Computed values

interstitial O near the a-Al<sub>2</sub>O<sub>3</sub>/a-SiO<sub>2</sub> interface, 0.5 Å into the amorphous Al2O3 from interface 2, bonded to 1 O + 1 Si at charge +1, bonded to 1 Al + 1 Si at charge -2, Fermi level at the VBM of amorphous Al2O3, against O2 molecules | r²SCAN (remark: one site in one model; not converged with the cell's size; not checked against measurements) | ΔH<sub>f</sub> (q = +1) 0.87 eV
diamond cubic Si in Fd-3m, Au on Si's site next to interstitial Mn, charge +1, spin 3/2, about C3v symmetry, nucleus: Si with 3 Si at 2.35 to 2.37 Å, 1 Au at 2.50 Å and 1 Mn at 2.72 Å, 2.72 Å from the atom with the most spin, mean of 3 alike | HSE (remark: may be spin-contaminated; sensitive to the k-mesh) | N↑ − N↓ in the atom's Voronoi cell -0.182 electrons | s-projected spin magnetization within the atom's PAW sphere -0.010 electrons | p-orbital spin population in the atom's PAW sphere -0.074 electrons
F diffusion along the coincidence interface of Ir(111) with Si-terminated 3C-SiC(111), matched at 4:3 surface cells, rotated by 30°, SiC strained by 1.9% and 1.9% | r²SCAN (remark: this method missed its lab check; an idealized interface) | substitutional F energy relative to the most stable F site there 0.00 eV | ΔE(F_Ir–V_Ir) vs. the lowest-energy F configuration there 0.07 eV | relative stability of the F interstitial (energy above the lowest-energy F state there) 1.42 eV
cubic yttria in Ia-3, Ca–Zr defect pair (Ca<sub>Y</sub>–Zr<sub>Y</sub>), charge +1, spin 1/2, on the Y site with 6 O at a mean 2.28 Å and the Y site with 6 O at a mean 2.28 Å, about C1 symmetry, nucleus: O with 4 Y at 2.26 to 2.35 Å, 2.83 Å from the atom with the most spin | DD-PBE0 on HSE06 geometries | isotropic hyperfine parameter a for ¹⁷O -8.35 MHz | anisotropic part b of the ¹⁷O hyperfine interaction (A∥ = a<sub>iso</sub> + 2b) -11.0 MHz | C<sub>Q</sub>(¹⁷O) -1.61 MHz | N↑ − N↓ in the atom's Voronoi cell 0.063 electrons
amorphous multicomponent oxide with In, Ga and Zn cations in a mole ratio of 1:1:2, O atom (bonded to 1 Ga and 2 Zn at 1.80 to 1.99 Å), defect-free, quenched sample 8 | HSE06 on r2SCAN geometries (remark: such values missed their lab check; a learned potential made the glass) | ¹⁷O QCC (C_Q) -3.86 MHz
monoclinic (P21/c) Hf0.5Zr0.5O2 with Sc on 6.25% of the cation sites and H on 3.12% of the anion sites, stress-free, one quasi-random Hf15Zr15Sc2O62H2 cell | r2SCAN+rVV10 (remark: not checked against measurements) | bulk modulus K (VRH) 194 GPa | isotropic aggregate shear modulus, (G<sub>V</sub> + G<sub>R</sub>)/2 96 GPa
bare GaAs(110) surface, reaction Bi(CH3)3(g) → Bi(CH3)2* + CH3* (dissociative adsorption; Bi(CH3)2 goes to the As atom and CH3 to the Ga atom) at two bonded surface atoms (bare Ga and bare As), 1.35 nm² cell | rev-vdW-DF2//r2SCAN+rVV10 (remark: r2SCAN+rVV10 missed its lab check on barriers) | activation energy with respect to the adsorbed reactant 1.17 eV | ΔE‡ measured from the infinitely separated reactants 0.45 eV | reverse activation barrier E<sub>a</sub>(rev) 1.81 eV | maximum uphill energy along the reaction pathway, from any state to any later one 1.17 eV
Pca2₁ HfO<sub>2</sub>:N (3.12% anion-site substitution, 1.56% of O sites vacant for charge compensation), (111) film at -2% biaxial strain, Hf32O61N2 cell, uniform polarization reversal with the polar and spacer layers swapping roles | r2SCAN+rVV10 (remark: not checked against measurements) | barrier height for polarization switching 75.3 meV per formula unit | relative energy of the reversed state (initial state = 0, dopants not redistributed) 39.0 meV per formula unit | spontaneous polarization P<sub>s</sub> (half the switched charge along c) 55.3 μC/cm2 | OOP spontaneous polarization 33.0 μC/cm2
ScAl in Pm-3m, Li migration by the vacancy mechanism, on Sc's site, paired with a vacancy of Sc, rich limits set by the pure elements or spontaneous vacancies, ignoring other compounds | optB86b-vdW on r2SCAN geometries (remark: the same calculation in r2SCAN missed its lab check; the whole cell distorts, so it may depend on the cell's size; an upper bound; diffusion in real samples may be far faster) | activation energy for diffusion including vacancy formation in the scandium-rich limit 2.79 eV | activation energy for diffusion including vacancy formation in the aluminum-rich limit 1.84 eV
reaction Co(Me-amd)2* → Co(CH3NC(CH2)NCH3)(Me-amd)* + H* on Si-terminated CoSi2(111) precovered with 2.7 N(CH3)2 per nm², 1.49 nm² cell, Me-amd: N,N'-dimethylacetamidinate | optB88-vdW//rev-vdW-DF2 (remark: the same calculation in rev-vdW-DF2 missed its lab check on clean surfaces' barriers) | E<sub>a</sub>,app (from the gas-phase reactant) -2.35 eV | TS energy shift, covered minus clean surface, gas-referenced 0.93 eV
pristine (110) surface of rutile TiO<sub>2</sub>, ordered monolayer of the alcohol C8H18O (R-OH → RO* + H*, R = octyl, H* on a surface anion), 5.23 molecules per nm², 2 per cell | BEEF-vdW on rev-vdW-DF2 geometries (remark: not checked against measurements; sensitive to the slab's thickness; protons moved, so the layer isn't quite the equation's product) | monolayer formation energy per molecule from the uncoated substrate and the vapor (negative values favorable) -1.00 eV
P21/c monoclinic HfO<sub>2</sub> in which N occupies 3.12% and H occupies 3.12% of the anion sites, stress-free, Hf32O60N2H2 cell | GGA-PBEsol | ⟨ε^S⟩, static relative permittivity 18.0 | smallest principal value of ε<sub>r</sub>^S (static) 15.3 | intermediate principal static dielectric constant at constant strain 18.9 | largest principal low-frequency dielectric constant, clamped (fixed strain) 19.9
4H-silicon carbide, N–N defect pair (N<sub>C</sub>–N<sub>C</sub>), 4H polytype, charge 0, on the C site with 4 Si at 1.89 Å and the C site with 4 Si at 1.88 to 1.90 Å, atom: N with 3 Si at 1.79 to 1.80 Å, part of the defect | r2SCAN ΔSCF (remark: such values missed their lab check) | N 1s core-level shift with respect to N_C in the +1 charge state -1.69 eV | initial-state contribution to the N 1s core-level shift relative to substitutional N on the C site in charge state +1 -1.80 eV | final-state screening term in ΔE<sub>B</sub>(N 1s) relative to N_C(q = +1) 0.11 eV
B<sub>2</sub>H<sub>6</sub> on the wurtzite ZnO (10-10) surface, bare, coverage 0.75 per nm², intact | RPBE-D3//r2SCAN+rVV10 (remark: not checked against measurements; at best metastable, as a reacted form is lower in r2SCAN+rVV10) | energy of adsorption, negative when adsorption is favorable -0.71 eV
La_i in amorphous W<sub>2</sub>C, relaxed from the largest voids, mean over sites | r²SCAN (remark: a learned potential made the glass) | Bader charge of La at the saddle point of the lowest-barrier hop 1.24 e | V<sub>B</sub>(La) at the TS of the lowest-E<sub>a</sub> hop 18.1 Å3 | magnetic moment of La at the saddle point of the jump with the lowest migration barrier 0 Bohr magnetons | NN distance of La (saddle point, lowest-barrier hop) 2.42 angstrom
PtSi in Pnma, MnP-type structure, axes b < a < c, in shear on (010) along [001], other stresses relaxed | RPBE (remark: in r2SCAN the structure is unstable, or nearly so, even before it's strained) | true shear stress at a shear strain of 17.5% 8.33 GPa | true shear stress at a shear strain of 18.4% 8.20 GPa | true shear stress at a shear strain of 19.2% 7.83 GPa | true shear stress at a shear strain of 21% 6.85 GPa
rutile germania in P4<sub>2</sub>/mnm, Ta on the Ge site (Ta<sub>Ge</sub>), in its lowest form at each charge | r²SCAN (remark: the supercell may bias an open shell's anisotropy; not checked against measurements) | strain derivative of the formation energy in charge state 0 under tensile biaxial strain in the (001) plane -83 meV/% | formation energy change per unit tensile strain under [100] uniaxial stress, defect charge 0 -22 meV/%
atomic H adsorbed on Si-terminated IrSi(011) (axes b < a < c) precovered with 12.7 H per nm², 1.57 nm² cell | rev-vdW-DF2 | q<sub>Bader</sub>(ads) -0.07 e | ΔΦ (after minus before adsorption) -0.02 eV | ω<sub>max</sub> of the adsorbate (harmonic) 2114 cm-1
freestanding (110)-oriented monoclinic Hf<sub>0.5</sub>Zr<sub>0.5</sub>O<sub>2</sub> (P21/c) thin film with a thickness of 8 cation layers, Hf and Zr in alternate planes, with 1 × (3 O replaced by 2 N) on each face per 38 Å² cell | r2SCAN on r2SCAN+rVV10 geometries (remark: not checked against measurements) | E<sub>surf</sub> (mean of both faces, relative to the crystal and free NH3 and H2O at 0 K) 3.65 J/m2 | E<sub>form</sub> referenced to monoclinic P21/c bulk and free molecular NH<sub>3</sub> and H<sub>2</sub>O at 0 K 1087.8 meV per cation | total energy of the corresponding bulk phase relative to the bulk m-phase (P21/c) 0.3 meV per cation | oxygen-to-nitrogen exchange reaction energy of the bare film with NH<sub>3</sub>, evolving H<sub>2</sub>O, per 3 O replaced by 2 N (negative when favoured) 4.943 eV | size of the vacuum-level shift from one face to the other 0.31 eV
hexagonal lanthana, C on the O site (C<sub>O</sub>), net spin 0 μB at charge +6 and 1 μB at charge +5, in a metastable form at charge +5 | HISS + one-dimensional multiphonon theory with HSE06 coupling (remark: it has rearranged away from the named sites; one charge is never the lowest (negative U); an unsure charge correction; one vibration describes it poorly; from an extrapolated curve; other routes probably dominate; such values missed their lab check badly, and real capture can be far faster) | σ<sub>n</sub> (direct multiphonon, 300 K, q = +6) 8.7e-18 cm²
OH⁻-mediated Ge–Si bond scission in the SiGe model cluster Ge(SiH<sub>3</sub>)<sub>2</sub>F-SiH<sub>3</sub> in water, 3 further explicit waters, etchant at 1 mol/L, associative path | ωB97M-V/C-PCM//B3LYP-D4 (remark: this method missed its lab check; ωB97M-V's barriers for Ge and SiGe are far above those from measured etch rates) | activation free energy at 25 °C (largest rise from the reactants or any earlier minimum) 99.6 kJ/mol | lg(k/s⁻¹) per bond from Eyring theory at 25 °C and c(etchant) = 1 mol/L -4.6
amorphous-phase In<sub>2</sub>O<sub>3</sub>, In atom (bonded to 6 O at 2.12 to 2.31 Å) (the higher in coupling of 2 such), defect-free, quenched sample 6 | HSE06 on r2SCAN geometries (remark: such values missed their lab check, which had only other elements; a learned potential made the glass) | QCC C_Q for In-115 166 MHz
polar orthorhombic (Pca21) ZrO<sub>2</sub> with Lu on 6.25% of the cation sites and compensating vacancies on 1.56% of the O sites, (001) film at -2% biaxial strain, one quasi-random Zr30Lu2O63 cell, uniform polarization reversal through the tetragonal structure | DFT-LDA (remark: not checked against measurements) | barrier height for polarization switching 23.4 meV per formula unit | relative energy of the reversed state (initial state = 0, dopants not redistributed) 9.2 meV per formula unit | spontaneous polarization P<sub>s</sub> (half the switched charge along c) 55.5 μC/cm2
In on Hf's site near the interface of amorphous HfO2 on amorphous InGaZn4O7, 0.6 Å into the amorphous HfO2 from interface 2, at a site bonded to 7 O | TASK (remark: one site in one model; a metastable level in HSE06; not converged with the cell's size; the same calculation in HSE06 missed its lab check) | thermodynamic transition level ε(0/-1) relative to the valence band maximum of amorphous InGaZn<sub>4</sub>O<sub>7</sub> 0.15 eV
Ir adatom on Au(111) | transition-state theory on r2SCAN+rVV10 (remark: this method missed its lab check on barriers; functionals disagree on its spin; the prefactor is assumed, and may be tenfold off) | exchange rate per path with a surface atom at 25 °C 37 s⁻¹ | exchange rate per path with a surface atom at 100 °C 5400 s⁻¹ | exchange rate per path with a surface atom at 250 °C 1.6e+06 s⁻¹ | exchange rate per path with a surface atom at 400 °C 3.7e+07 s⁻¹
amorphous multicomponent oxide with In, Ga and Zn cations in a mole ratio of 2:1:3, O atom (bonded to 1 In, 1 Ga and 2 Zn; 2.76 Å from the defect) at an O vacancy (charge 0; the missing O was bonded to 2 In and 1 Zn; nearest metals Zn at 1.3 Å, In at 2.1 Å, In at 2.2 Å, Ga at 2.9 Å and Ga at 3.0 Å) | HSE06 on r2SCAN geometries (remark: such values missed their lab check; a learned potential made the glass; the sign means little, as η is near 1) | ¹⁷O QCC (C_Q) 4.45 MHz
removal of CO from gaseous RhCl(CO)<sub>3</sub> to leave RhCl(CO)<sub>2</sub> | CCSD(T)//ωB97X-D3(BJ) (remark: not checked against measurements) | ΔE<sub>diss</sub>(0 K) 1.33 eV
cubic diamond (carbon), substitutional Pd impurity (Pd<sub>C</sub>), charge -1, spin 3/2, about Td symmetry, nucleus: C with 3 C at 1.49 Å and 1 Pd at 1.87 Å, 1.87 Å from the atom with the most spin, mean of 4 alike | r2SCAN on HSE06 geometries (remark: in a test radical the isotropic part was over 25% off the all-electron value) | isotropic ¹³C hyperfine coupling constant 18.9 MHz | ¹³C anisotropic hyperfine parameter b (A∥ = a + 2b) 13.8 MHz
Ge(001)-(2×1) slab with the remaining surface sites passivated by hydrogen, band of the twist of BH2 bonded to two Ge (mixed with the wag of H bonded to B and Ge; one mode per cell) at the reacting site after the step B2H6(g) → BH3* + BH3(g) (at the two atoms of one dimer (bare Ge and bare Ge)), 2.6 nm² cell | GGA-PBEsol (remark: not checked against measurements; the product may have lower forms) | IR intensity per cell from the dynamic dipole normal to the surface 0.0 km/mol
substitutional P on W sites at the WSi<sub>2</sub>(110)/TiN(111) interface (tetragonal WSi<sub>2</sub>, N-terminated TiN), one solute atom per 0.71 nm², matched at 4:9 surface cells, rotated by 0.2°, TiN strained by 1.2% and 0.4% | r²SCAN (remark: not checked against measurements; an idealized interface, with no sites tried inside the TiN; the solute relaxes over 1 Å off that site) | ΔE<sub>seg</sub> for the lowest-energy segregation site, bulk WSi<sub>2</sub> substitutional reference (negative = attractive) -4.70 eV
three-coordinated Si defect (2 × Si, 1 × O neighbors) near the interface of Si(001) with HfO<sub>2</sub>, 0.4 Å into the Si from interface 1, the upper (001) face of Si against HfO2, total charge 0, reaction: Si• + H2S → Si-SH + H | LC-ωPBE + transition-state theory with a kT/h prefactor (remark: one path at one site in one model; the bonds that change differ from those named; the released atom ends up bonded, not free; not checked against measurements) | log10(k<sub>rev</sub>/s⁻¹) with zero-point energy correction at 125 °C 4.6 | log10(k<sub>rev</sub>/s⁻¹) with zero-point energy correction at 400 °C 8.2
amorphous In-Ga-Zn oxide (In:Ga:Zn = 3:1:1), O atom (bonded to 2 In and 1 Ga at 1.87 to 2.21 Å), defect-free, quenched sample 6 | r²SCAN (remark: such values missed their lab check; a learned potential made the glass) | ¹⁷O QCC (C_Q) 3.61 MHz | electric field gradient asymmetry parameter 0.47